When ordered K0.5Na0.5O3At (R3, no. 146) is calculated with DFT-r2SCAN, the average electron effective mass is 0.40 m_e.
When ordered Cs0.25K0.75Cl (Cmmm, no. 65) is calculated with DFT-PBEsol, the average electron effective mass is 0.43 m_e.
We ran TM on MgTiF6 (Fm-3m) (remark: doubtful) and found that its average electron effective mass is 5.77 m_e.
When BaMgS2 (Pmmn, no. 59) is calculated with r²SCAN+SOC, the average electron effective mass is 0.49 m_e.
When VNO (P21/c) is calculated with DFT (LDA), the average electron effective mass is 1.10 m_e.
When K2LiIrCl6 (I4/m) is calculated with SG4, the average electron effective mass is 1.15 m_e.
We ran DFT-r2SCAN on ordered HfS0.25Se1.75 (P3m1, no. 156) and found that its average electron effective mass is 0.50 m_e.
We ran DFT-PBEsol on YCN2F (Cmcm, no. 63) and found that its average electron effective mass is 0.54 m_e.
When ordered Mg0.75Hg0.25S0.5Te0.5 (P3m1, no. 156) is calculated with LAK, the average electron effective mass is 0.18 m_e.
When Y2ScInN4 (Cmmm) is calculated with HLE17, the average electron effective mass is 0.34 m_e.
We ran MGGAC on ordered CdS0.2Se0.8 (R3m, no. 160) and found that its average electron effective mass is 0.16 m_e.
When SrTeF6 (Fm-3m, no. 225) is calculated with WC, the average electron effective mass is 1.15 m_e.